2H-MoS2 (space group P63/mmc), Ta on Mo's site next to interstitial H, 2H polytype, at the measured lattice, charge 0 by r2SCAN (remark: such values missed their lab check, which had only other elements) → initial-state S 2p binding-energy shift from the perfect crystal (mean over 4 atoms 2.3 Å from the defect's centre) -0.17 eV, initial-state Mo 3d binding-energy shift from the perfect crystal (mean over 2 atoms 2.4 Å from the defect's centre) 0.31 eV, initial-state S 2p binding-energy shift from the perfect crystal (mean over 2 atoms 3.2 Å from the defect's centre, the lower in value of 2 sorts there) -0.28 eV, initial-state S 2p binding-energy shift from the perfect crystal (mean over 2 atoms 3.2 Å from the defect's centre, the higher in value of 2 sorts there) 0.15 eV, initial-state Mo 3d binding-energy shift from the perfect crystal (mean over 2 atoms 3.3 Å from the defect's centre) -0.08 eV, initial-state Mo 3d binding-energy shift from the perfect crystal (mean over 2 atoms 4.0 Å from the defect's centre) -0.14 eV